Relaxed structures from a DFT study of BCl3 adsorbed on GaAs(100)-(2×2), ending in As-S pairs

They can include metastable forms and reference structures, such as a clean host or a free molecule. Learned potentials proposed many of the starting structures, and made any amorphous part.

A slab (As36BCl3Ga32H4S4), relaxed in r2SCAN+rVV10 with the first 36 atoms held:
80
Lattice="11.2952 0 0 0 11.2952 0 0 0 34" pbc="T T F"
H 3.928 4 5
H 10.191 4.471 5
H 9.575 9.648 5
H 4.544 10.119 5
As 6.583 0.917 6.046
As 1.889 1.906 6.046
As 0.935 6.565 6.046
As 7.536 7.554 6.046
As 3.643 3.648 6.442
As 10.476 4.823 6.442
As 9.291 9.296 6.442
As 4.828 10.471 6.442
Ga 2.82 0.202 7.57
Ga 5.652 2.622 7.57
Ga 0.201 2.829 7.589
Ga 2.623 5.642 7.589
Ga 8.467 5.849 7.57
Ga 0.004 8.27 7.57
Ga 5.848 8.477 7.589
Ga 8.271 11.29 7.589
As 9.883 1.412 8.9
As 7.059 4.236 8.859
As 4.236 7.059 8.9
As 1.412 9.883 8.859
As 4.236 1.412 9.121
As 9.883 7.059 9.121
As 1.412 4.236 9.159
As 7.059 9.883 9.159
Ga 0 0 10.432
Ga 5.648 0 10.432
Ga 2.824 2.824 10.432
Ga 8.471 2.824 10.432
Ga 0 5.648 10.432
Ga 5.648 5.648 10.432
Ga 2.824 8.471 10.432
Ga 8.471 8.471 10.432
As 7.014 1.461 11.846
As 4.294 4.18 11.839
As 9.824 4.287 11.839
As 7.103 7.008 11.845
As 1.372 7.113 11.846
As 9.946 9.833 11.839
As 4.171 9.94 11.847
As 1.457 1.359 11.853
Ga 11.271 2.823 13.095
Ga 2.851 5.651 13.093
Ga 5.625 8.47 13.094
Ga 8.492 11.292 13.093
Ga 5.649 2.831 13.414
Ga 8.463 5.628 13.409
Ga 0.019 8.497 13.412
Ga 2.809 11.282 13.437
As 9.874 1.416 14.441
As 1.408 4.244 14.406
As 4.249 7.05 14.44
As 7.068 9.87 14.405
As 4.238 1.406 14.921
As 7.044 4.234 14.91
As 9.886 7.075 14.872
As 1.416 9.881 14.958
Ga 0.293 5.661 16.03
Ga 11.168 0.225 16.088
Ga 8.454 2.53 16.058
Ga 2.598 2.95 16.061
Ga 5.561 5.871 16.096
Ga 2.962 8.239 16.096
Ga 8.248 8.559 16.067
Ga 5.878 11.153 16.071
S 10.442 3.683 17.11
S 3.716 4.764 17.227
S 4.798 9.327 17.241
S 9.343 10.395 17.228
As 7.687 0.732 17.611
As 0.793 2.042 17.602
As 2.076 6.414 17.61
As 6.462 7.673 17.609
Cl 9.909 6.342 18.629
Cl 7.801 4.196 18.666
B 9.618 4.52 18.809
Cl 10.377 3.799 20.258

A slab (As36BCl3Ga32H4S4), relaxed in r2SCAN+rVV10 with the first 36 atoms held:
80
Lattice="11.2952 0 0 0 11.2952 0 0 0 34" pbc="T T F"
H 3.928 4 5
H 10.191 4.471 5
H 9.575 9.648 5
H 4.544 10.119 5
As 6.583 0.917 6.046
As 1.889 1.906 6.046
As 0.935 6.565 6.046
As 7.536 7.554 6.046
As 3.643 3.648 6.442
As 10.476 4.823 6.442
As 9.291 9.296 6.442
As 4.828 10.471 6.442
Ga 2.82 0.202 7.57
Ga 5.652 2.622 7.57
Ga 0.201 2.829 7.589
Ga 2.623 5.642 7.589
Ga 8.467 5.849 7.57
Ga 0.004 8.27 7.57
Ga 5.848 8.477 7.589
Ga 8.271 11.29 7.589
As 9.883 1.412 8.9
As 7.059 4.236 8.859
As 4.236 7.059 8.9
As 1.412 9.883 8.859
As 4.236 1.412 9.121
As 9.883 7.059 9.121
As 1.412 4.236 9.159
As 7.059 9.883 9.159
Ga 0 0 10.432
Ga 5.648 0 10.432
Ga 2.824 2.824 10.432
Ga 8.471 2.824 10.432
Ga 0 5.648 10.432
Ga 5.648 5.648 10.432
Ga 2.824 8.471 10.432
Ga 8.471 8.471 10.432
As 1.456 1.359 11.845
As 7.016 1.463 11.846
As 4.301 4.178 11.844
As 9.817 4.293 11.84
As 7.104 7.007 11.846
As 1.368 7.112 11.846
As 9.949 9.826 11.844
As 4.17 9.941 11.84
Ga 8.495 0 13.089
Ga 11.267 2.822 13.084
Ga 2.848 5.648 13.087
Ga 5.626 8.475 13.084
Ga 5.663 2.835 13.426
Ga 8.455 5.632 13.424
Ga 0.016 8.482 13.428
Ga 2.812 11.284 13.423
As 9.88 1.415 14.431
As 1.409 4.233 14.39
As 4.239 7.062 14.425
As 7.057 9.887 14.397
As 4.24 1.407 14.906
As 7.063 4.232 14.944
As 9.881 7.056 14.905
As 1.415 9.886 14.942
Ga 2.58 2.918 16.043
Ga 0.227 5.529 16.049
Ga 8.24 8.584 16.05
Ga 11.184 0.232 16.076
Ga 8.579 2.584 16.093
Ga 5.553 5.891 16.07
Ga 2.941 8.243 16.075
Ga 5.887 11.185 16.067
S 10.429 3.695 17.229
S 3.669 4.793 17.178
S 4.785 9.345 17.23
S 9.351 10.407 17.212
As 7.702 0.756 17.597
As 0.787 2.049 17.585
As 2.029 6.429 17.572
As 6.437 7.698 17.585
Cl 4.497 1.804 18.997
Cl 6.625 3.947 19.032
B 5.056 3.368 19.56
Cl 4.17 4.227 20.775
